calcium hafnate in R-3, #148
functional: PET-MAD-S 1.6 (machine-learned potential)
atomic volume: 13.5 Å³ per atom

Ag2CdSiS4 in Pmn2_1, #31, +2.4% biaxial strain in the (010) plane
functional: r2SCAN meta-GGA
E_strain: 5.854 meV atom⁻¹
direction-averaged in-plane stress σip (positive for tension): 1.794 GPa

V2ZnN in P63/mmc, on the lattice of Ti2ZnN
functional: HSE12s
computed band gap Eg: 0.00 eV

Nb5W2 in R-3m
functional: r2SCAN meta-GGA
ρ_calc: 11.41 g/cm3
avg. NN distance rNN: 2.768 Å
length of lattice vector a: 4.614 Å
unit-cell edge length c: 19.71 Å
average W-site bond length (8 nearest neighbors): 2.801 Å

TaIrCu4 in F-43m
functional: DFT (PBEsol)
remark: doubtful: two programs disagree under PBEsol
polarization-averaged intraband plasma energy: 2.389 eV
orientation-averaged ρλ product: 34.35 10⁻¹⁶ Ω m²

SnTe in R-3m
functional: optB88-vdW
lowest zone-center optical phonon frequency (negative if imaginary): 39.77 cm⁻¹

Cu2CdSiSTe2Se in Cm, #8
functional: EV93
computed band gap Eg: 0.73 eV

CaLa2InS in P4/mmm
functional: HSE06 hybrid DFT
lowest zone-center optical phonon frequency (negative if imaginary): 45.22 cm⁻¹

TiSnS3Te in P3m1
functional: DFT-LDA
density of states within about 0.2 eV of the Fermi energy: 0.612 states/eV per atom

Cs2CaMgSb2 in P-4m2, #115
functional: DFT (PBEsol)
E_form: -0.73 eV per atom

Ge3Si2C in I-4m2, at 10 GPa
functional: GFN1-xTB (tight binding)
density of states within about 0.2 eV of the Fermi energy: 0.061 states/eV per atom

ZnTiN2 in I-42d
functional: HLE17
electron effective mass: 0.93 m_e

chalcopyrite silver aluminium selenide in I-42d, #122
functional: PBEsol on HSE06 bands+SOC
orientation-averaged electron mobility at 300 K: 568.9 cm2/V·s
basal-plane component of the electron mobility tensor at 300 K: 554.4 cm2/V·s
μe,∥c (300 K): 597.8 cm2/V·s
isotropically averaged hole mobility (T = 300 K): 34.88 cm2/V·s
basal-plane hole mobility at 300 K: 29.57 cm2/V·s
μh,c (300 K): 45.49 cm2/V·s

Ir3Mg in Cmmm
functional: rVV10
atomic volume: 15.2 Å³ per atom

ordered In0.5Al0.5Sb in R3m, #160, +1.5% biaxial strain in the (0001) plane, other dimensions held
functional: r2SCAN meta-GGA
E_strain: 5.316 meV atom⁻¹
direction-averaged in-plane stress σip (positive for tension): 1.695 GPa

InGa3P2Sb2 in R3m, #160
functional: DFT-LDA
computed band gap Eg: 0.00 eV

Nb4CuIn in I422, #97
functional: AM05
density of states within about 0.2 eV of the Fermi energy: 0.859 states/eV per atom

BeZn3Te3S in Cm, #8
functional: r2SCAN meta-GGA
average electronic part of the relative permittivity: 7.178
mean long-wavelength refractive index: 2.679

VPbO2 in R-3m, #166, +2% uniaxial strain along [11-20]
functional: PBEsol+SOC
density of states within about 0.2 eV of the Fermi energy: 0.819 states/eV per atom
maximum atom-resolved spin moment: 1.662 Bohr magnetons
maximum absolute m_orb over all atomic sites: 0.044 Bohr magnetons

Sn6STe5 in P-3m1, #164, -1.5% biaxial strain in the (10-10) plane
functional: B3LYP
remark: doubtful: the cells may differ in a second way, such as a distortion that only some of them made, so their differences needn't come from the stated change
computed band gap Eg: 0.68 eV

CaInAlTe4 in P4/nbm
functional: r²SCAN+D4
atomic volume: 33.2 Å³ per atom

Sc3C2 in P-3m1, at 5 GPa
functional: HSE06 hybrid DFT
computed band gap Eg: 0.00 eV

Li6PO5F in F-43m, #216
functional: r²SCAN+D4
atomic volume: 10.1 Å³ per atom

TiNbMo6 in Amm2, #38
functional: HSE06 hybrid DFT
density of states within about 0.2 eV of the Fermi energy: 0.435 states/eV per atom

AgHS in Aem2, #39
functional: mBEEF
remark: doubtful: it includes the strain energy of another functional's geometry
E_form: -0.15 eV per atom

ZrPbTe in P4/nmm, #129, on the lattice of ZrGeTe
functional: DFT (PBEsol)
avg. NN distance rNN: 2.835 Å
average Pb-site bond length (8 nearest neighbors): 2.861 Å

defect chalcopyrite CdAl2Te4
functional: HSE06 hybrid DFT
remark: doubtful: it includes the strain energy of another functional's geometry
E_form: -0.60 eV per atom

Ag2Bi2O2SSe in P4mm, #99
functional: r²SCAN+D3(BJ)
atomic volume: 18.1 Å³ per atom

VSn3 in I4/mmm, #139
functional: r²SCAN+D3(BJ)-ATM
E_form: 0.29 eV per atom

MgCd4Hg3Te8 in P3m1, #156
functional: DFT (PBEsol)
remark: without LO-TO splitting
highest optical phonon frequency at Γ: 252 cm⁻¹

ScCuOS in R-3m, #166
functional: HSE06 hybrid DFT
remark: doubtful: it includes the strain energy of another functional's geometry
E_form: -2.10 eV per atom

B2NP in P-4m2, #115, +1.5% biaxial strain in the (110) plane
functional: r2SCAN meta-GGA
out-of-plane strain normal to (110): -0.634 %